Calculated properties

Q: What does r²SCAN+rVV10 give for Sn<sub>2</sub>AsSe (R-3m)?
A: The density of states at the Fermi energy is 0.52 per eV per atom.